Calculated properties

Crystal; Space group; System; Functional; Remark; E_surf [J/m^2]; measured
TaNbP2 (100); Imm2; 5.0 Å film; PET-OMat-S (machine-learned potential); -; 2.56; -
rutile tungsten dioxide (001); P42/mnm; 5.3 Å film; LDA; doubtful: it includes the strain energy of another functional's geometry; 1.80; -
TiVO4; Cmmm; (100) surface, 6.5 Å film; PET-OMat-S (machine-learned potential); -; 0.24; -
Co3Au; Pm-3m; (111) surface, 4.2 Å film; GGA-PBE; doubtful: it includes the strain energy of another functional's geometry; 1.72; -
MgCdSe2 (11-20); R3m; 6.5 Å film; PET-MAD-S 1.6 (machine-learned potential); -; 0.49; -
Pb2Sn4Se3Te3 (110); P2/m; 11.3 Å film; GGA-PBE; doubtful: it includes the strain energy of another functional's geometry; 0.29; -
tantalum(V) oxide (010); Pmmn; 13.0 Å film; SevenNet-l3i5 (machine-learned potential); -; 0.67; -
MnCoP (010); Pnma; 6.8 Å film; GGA-PBEsol; -; 2.55; -
Hg2AsI (11-20); R3m; 9.0 Å film; GGA-PBE; doubtful: it includes the strain energy of another functional's geometry; 0.17; -
Nb3W2Mo (11-20); P3m1; 6.8 Å film; GGA-PBE; -; 2.73; -
Mn2Fe3 (100); C2/m; 10.4 Å film; MEAM (force field); -; 1.94; -
NbMoN2; P-6m2; (11-20) surface, 4.3 Å film; PET-OMAD-S (machine-learned potential); -; 2.51; -
Ti5VC6 (010); C2/m; 4.5 Å film; PET-OMat-S (machine-learned potential); -; 3.45; -
palladium silicide (10-10); P-62m; 5.7 Å film; GGA-PBE; -; 1.43; -
In2PSb; R-3m; (11-20) surface, 8.0 Å film; GGA-PBEsol; doubtful: it includes the strain energy of another functional's geometry; 0.58; -
L12 PtAu3 (111); -; 7.0 Å film; EAM (force field); -; 0.62; -
fluorite CdF2; Fm-3m; (110) surface, 15.2 Å film; LDA; doubtful: it includes the strain energy of another functional's geometry; 0.81; -
elemental silver (001); Fm-3m; 8.0 Å film; GGA-PBEsol; doubtful: it includes the strain energy of another functional's geometry; 1.11; Ag (Fm-3m): mean surface energy 1.14 J/m² (crystal-vapour)
Ni2GeSi (100); Pmn21; 5.0 Å film; SevenNet-0 (machine-learned potential); -; 1.27; -
MnP-type WP; Pnma; (100) surface, 5.7 Å film; GGA-PBEsol; -; 2.50; -
PtSn4; Ccce; (001) surface, 12.8 Å film; PET-MAD-S 1.6 (machine-learned potential); -; 0.60; -
Nb2WMo2 (110); C2/m; 8.5 Å film; r²SCAN; doubtful: it includes the strain energy of another functional's geometry; 2.98; -
InGa3As2Sb2 (11-20); P3m1; 4.3 Å film; r²SCAN; -; 0.36; -
PdNiSi2 (010); Pmn21; 10.7 Å film; PET-OMAD-S (machine-learned potential); -; 1.78; -
SiC; R3m; (11-20) surface, 7.7 Å film; revPBE; doubtful: it includes the strain energy of another functional's geometry; 2.74; SiC (phase not stated): mean surface energy 2.8 J/m² (ceramic)
TiMoN2 (11-20); P-6m2; 4.3 Å film; GGA-PBE; doubtful: it includes the strain energy of another functional's geometry; 2.32; -
pyrite-type platinum dibismuthide (001); Pa-3; 13.4 Å film; LDA; doubtful: it includes the strain energy of another functional's geometry; 0.73; -
SrGaAl2As; P3m1; (11-20) surface, 6.4 Å film; SevenNet-l3i5 (machine-learned potential); -; 0.50; -
L10 NiFe; P4/mmm; (101) surface, 12.3 Å film; GGA-PBE; -; 2.14; -
KMnS2 (001); C2/c; 4.9 Å film; GGA-PBE; -; 0.27; -
CoNiGeSi (010); Pmc21; 5.8 Å film; GGA-PBEsol; -; 2.26; -
ScInGa2O6 (10-10); P-3m1; 11.5 Å film; GGA-PBE; doubtful: it includes the strain energy of another functional's geometry; 0.83; -